We ran DFT (r2SCAN) on La3Ga4Al2 intermetallic (space group C2/m) and found that its bulk modulus B is 70 GPa.
We ran r2SCAN+rVV10 on AsOBr (space group C2) and found that its bulk modulus B is 14 GPa.